According to HSE06 hybrid DFT, alpha-hafnium oxyphosphate has a calculated Eg of 6.78 eV.